{"compound": "wurtzite ZnO", "space_group": "P63mc", "system": "Pt_Zn defect, total magnetization (μB): 0 for q = 0, 1 for q = -1, metastable minimum for q = 0", "method": "HISS", "mass-weighted displacement ΔQ between the charge states (0/-1) [amu^½ Å]": 3.19, "largest displacement of an atom between the charge states (0/-1) [Å]": 0.24}
{"compound": "V2N", "space_group": "P-31m", "system": "F trapped at a vacancy of V, F next to 3 V and 1 N, including the vacancy's formation, F taken from HF with release of H2, removed V referred to the pure element", "method": "r²SCAN", "remark": "not checked against measurements", "solution energy (without zero-point energy) [eV]": 2.93, "solution energy (with zero-point energy) [eV]": 2.87}
{"compound": "chlorinated α-Al2O3(0001), with 5.1 terminal Cl and 5.1 bridging OH per nm²", "system": "surface Al atom (bonded to 3 O, and to N of the adsorbate; 2.2 Å below the adsorbate-free surface's top heavy atom) beside the adsorbed product of the step O-H* + Zr(NMe2)4 → O-Zr(NMe2)3* + HNMe2, coverage 0.73 per nm²", "method": "r²SCAN+rVV10", "remark": "the product may have lower forms", "shortest bond length Al-O [Å]": 1.72, "longest bond length Al-O [Å]": 1.83, "bond length Al-N (to the adsorbate) [Å]": 1.88}
{"compound": "rutile TiO2", "system": "Re_Ti defect, N↑ − N↓ equivalent to 0 μB at q = +3 and 1 μB at q = +2", "method": "r²SCAN + one-dimensional multiphonon theory with HSE06 coupling", "remark": "depends on the cell's size; from an extrapolated curve; other routes probably dominate; such values missed their lab check badly, and real capture can be far faster", "direct multiphonon capture cross-section at 300 K (electron capture at charge +3) [cm²]": 1.4e-15}
{"compound": "C-type Y2O3", "system": "Ca_Y-N_O associate, q = +3, point group C1", "method": "HSE06 at r²SCAN's lattice", "mean distance from N to 2 O neighbours (for the defect's N) [Å]": 1.353}
{"compound": "(0001)-oriented β-Si3N4 with 6.0 NH2 and 6.0 NH surface species per nm²", "system": "band of the Hf-N stretch of N bonded to two C and Hf (one mode per cell) at the reacting site before the step N-Hf(NH2)(NEtMe)2* + NH3 → N-Hf(NH2)2(NEtMe)* + HNEtMe (earlier: Hf(NEtMe)4 binds at N-H and loses NEtMe as HNEtMe, then NH3 replaces the grafted group's NEtMe with NH2, releasing HNEtMe), 1.5 nm² supercell", "method": "r²SCAN+rVV10", "mean length of the stretching bonds [Å]": 2.065, "Cartesian force constant between the bond's two atoms (along the bond) [eV/Å²]": 14.9}
{"compound": "atomic oxygen adsorbed on the Co–Si-terminated (110) surface of CoSi2", "system": "8 O* per cell, areal density 9.9 nm⁻², weakest-binding O at its minimum-energy site, other O* staying adsorbed", "method": "rev-vdW-DF2", "height of O above the clean surface's top atoms [Å]": 1.30, "distance from O to the nearest Si [Å]": 1.68, "distance from O to the nearest other O of the layer [Å]": 2.67, "Bader charge of O [e]": -1.56}
{"compound": "monolayer of In2SeTe2 adopting the α-In2Se3 structure, layer sequence Te–In–Te–In–Se from top to bottom", "system": "the polar form is the one with its fourfold metal below, in a form with sixfold metals and the middle anion off-centre, on its own relaxed lattice", "method": "PBEsol", "remark": "not checked against measurements; rough, as the gap is nearly or fully closed; the gap closes away from the polar form, so it's sensitive to the k-mesh", "energy relative to the polar form [meV per 5-atom cell]": -41.60}
{"compound": "ScAl", "space_group": "Pm-3m", "system": "Pt on Sc's site, rich limits set by the pure elements or spontaneous vacancies, ignoring other compounds", "method": "PBEsol on r²SCAN geometries", "remark": "not checked against measurements; may not be converged with the cell's size", "solution energy (Sc-rich, Pt from bulk Pt) [eV]": -0.65, "solution energy (Al-rich, Pt from bulk Pt) [eV]": -1.59}
{"compound": "MgO", "space_group": "Fm-3m", "system": "Ga_Mg-Li_Mg associate, charge +1, spin 1/2, about Cs symmetry, nucleus: O with 1 Ga at 1.99 Å, 4 Mg at 2.08 to 2.18 Å and 1 Li at 2.18 Å, 3.0 Å from the atom with the most spin, mean of 2 alike", "method": "DD-PBE0 on HSE06 geometries", "remark": "HSE06, which gave the structure, may spread the hole too far", "isotropic ¹⁷O hyperfine coupling a [MHz]": -1.76, "axial ¹⁷O hyperfine coupling b (A∥ = a + 2b) [MHz]": -3.17, "quadrupole coupling eQVzz/h of ¹⁷O [MHz]": -2.71, "net spin on the atom (in its Voronoi cell) [electrons]": 0.016}
{"compound": "wurtzite AlN", "space_group": "P63mc", "system": "Y on Al's site next to interstitial N, in its lowest form at each charge", "method": "r²SCAN", "remark": "not checked against measurements", "transition level above valence band (+1/0) [eV]": 1.27, "pressure coefficient of the transition level's height above the valence band (+1/0) [meV/GPa]": -5, "pressure coefficient of the transition level's depth below the conduction band (+1/0) [meV/GPa]": 47}
{"compound": "reaction Si3H8* → SiH3SiH2SiH2* + H* on Si-terminated PtSi(011) (axes b < a < c) precovered with 3.8 CH3 per nm²", "system": "1.58 nm² surface supercell", "method": "optB88-vdW//rev-vdW-DF2", "remark": "not checked against measurements", "reaction energy (each species adsorbed separately) [eV]": -1.27}
{"compound": "4H-SiC", "system": "Au_Si defect, 4H polytype, charge -1, spin 1, on the hexagonal site of Si, about Cs symmetry, nucleus: Si with 4 C at 1.81 to 1.90 Å, 3.06 Å from the atom with the most spin, mean of 3 alike", "method": "HSE06", "remark": "the ground state is unsure", "net spin on the atom (in its Voronoi cell) [electrons]": 0.009, "net s spin on the atom (in its PAW sphere) [electrons]": 0.002, "net p spin on the atom (in its PAW sphere) [electrons]": 0.003, "net d spin on the atom (in its PAW sphere) [electrons]": 0.001}
{"compound": "Ru/o-Hf0.5Zr0.5O2/Ru stack in short circuit ((111)-oriented Pca2_1 film, (0001)-oriented metal)", "system": "6 cation planes thick, ordered alloy, hcp Ru strained to fit the film, abrupt single-domain model, polarization counted from cubic fluorite, with V in place of all the outermost cations and 1/2 O added for each outermost cation at its top interface, at the top electrode", "method": "RPBE on r²SCAN+rVV10 geometries", "remark": "the same calculation in r2SCAN+rVV10 missed its lab check; sensitive to spin; includes any change in the interface's bonding", "change in the electron barrier on polarization switching (pointing away from the electrode minus toward it) [eV]": -0.55}
{"compound": "(2×1) Si(100) with one hydrogen atom chemisorbed on each atom of the surface dimers", "system": "etch step (*Si)2(*SiH)CF + HF(g) → (*Si)2CHF + *SiHF (HF breaking the C-Si dimer bond; C in place of the reacting Si atom), 1.18 nm² supercell", "method": "transition-state theory on rev-vdW-DF2//r²SCAN+rVV10", "remark": "r2SCAN+rVV10 missed its lab check on barriers", "log10 of the rate constant of crossing the barrier in s⁻¹ (from the adsorbed state, 25 °C)": -13.6, "log10 of the rate constant of crossing the barrier in s⁻¹ (from the adsorbed state, 250 °C)": -2.2, "log10 of the rate constant of crossing the barrier in s⁻¹ (from the adsorbed state, 600 °C)": 3.8}
{"compound": "dissociation of adsorbed HCOOH into adsorbed HCO and adsorbed OH on Ru(0001) bearing 2.5 acetylacetonate ligands per nm²", "system": "1.59 nm² cell, acac: acetylacetonate", "method": "harmonic transition-state theory on optB88-vdW//rev-vdW-DF2", "remark": "the same calculation in rev-vdW-DF2 missed its lab check on clean surfaces' barriers; any barrier to entering the layer is left out", "log10 of the reaction probability per collision from the gas (300 °C, if the layer doesn't block it)": 0.0}
{"compound": "bare (-111) surface of monoclinic HfO2", "system": "ligand transfer O* + Htfac → O-H* + tfac* (tfac = trifluoroacetylacetonate), which hands tfac to a top Hf atom (originally bonded to 6 O), surface unit cell of 1.31 nm²", "method": "RPBE//r²SCAN+rVV10", "remark": "not checked against measurements", "adsorption energy before reaction (negative if bound) [eV]": 0.28, "reaction energy (from the separated reactants to the product) [eV]": -0.46, "reaction energy (from the separated reactants to the product, in the surface's lowest form found) [eV]": -0.81}
{"compound": "a single Au adatom on monolayer 1T-HfS2", "method": "PBEsol", "remark": "the same calculation in r2SCAN+rVV10 missed its lab check on metal adatoms", "adsorption energy from the free atom (negative if bound) [eV]": -1.790}
{"compound": "monoclinic ZrO2", "system": "Ga_Zr-Ge_Zr associate, lowest-energy configuration for each charge state", "method": "HSE06", "remark": "not checked against measurements", "change in formation energy at a hydrostatic volume change of -1.5% (charge -1, Fermi level at the valence band top) [meV]": -78, "change in formation energy at a hydrostatic volume change of +1.5% (charge -1, Fermi level at the valence band top) [meV]": 88, "change in formation energy at -2% biaxial strain in the (001) plane (charge -1, Fermi level at the valence band top) [meV]": -543, "change in formation energy at +2% biaxial strain in the (001) plane (charge -1, Fermi level at the valence band top) [meV]": 340, "change in formation energy at -1% strain under uniaxial stress along [100] (charge -1, Fermi level at the valence band top) [meV]": -17, "change in formation energy at +1% strain under uniaxial stress along [100] (charge -1, Fermi level at the valence band top) [meV]": 23}
{"compound": "cubic BAs", "space_group": "F-43m", "system": "Ti_B defect, q = -1, 2 unpaired spins, Ti relaxed into an interstitial-vacancy-like geometry", "method": "HSE06", "remark": "from a small supercell, whose images affect the defect strongly", "distance from Ti to As (the 7th nearest As among the neighbors of Ti and of its starting site) [Å]": 3.90, "stretching force constant between Ti and As (the 7th nearest As among the neighbors of Ti and of its starting site) [eV/Å²]": 0.4}
{"compound": "the reaction CH2CCH2* → CH2CCH* + H* on Al/Cu-terminated η2-CuAl(001) (axes b < c < a)", "method": "r²SCAN+rVV10//rev-vdW-DF2", "remark": "not checked against measurements", "reaction energy (each species adsorbed separately) [eV]": 0.89}
{"compound": "a-GaZnO (Ga:Zn = 2:1)", "system": "Ga atom (bonded to 4 O; 3.99 Å from the defect) at interstitial H (charge -1; as H on metal; nearest metals Ga at 1.6 Å, Zn at 1.8 Å, Ga at 3.0 Å, Ga at 3.1 Å and Ga at 3.2 Å)", "method": "LAK on r²SCAN geometries", "remark": "such values missed their lab check; a learned potential made the glass; usually not the lowest form at this charge; includes a lasting rearrangement of the glass", "quadrupole coupling C_Q of ⁷¹Ga [MHz]": -19.1}
{"compound": "additional silver atom in the amorphous Ni55W45 matrix", "system": "initially placed in the largest voids and relaxed, averaged over sites", "method": "r²SCAN", "remark": "this method missed its lab check; a learned potential made the glass; other atoms move most in some hops; single hops understate the barrier to diffusion", "barrier of the easiest single hop [eV]": 1.74}
{"compound": "amorphous indium gallium zinc oxide with an atomic ratio of In:Ga:Zn = 2:1:3", "system": "In atom (bonded to 5 O; 3.99 Å from the defect) at an O vacancy (charge +2; the missing O was bonded to 2 In and 2 Zn; nearest metals Zn at 1.8 Å, In at 2.6 Å, Zn at 2.6 Å, In at 2.7 Å and In at 3.4 Å)", "method": "r²SCAN", "remark": "such values missed their lab check, which had only other elements; a learned potential made the glass; includes a lasting rearrangement of the glass", "quadrupole coupling C_Q of ¹¹⁵In [MHz]": 182, "field-gradient asymmetry η": 0.76}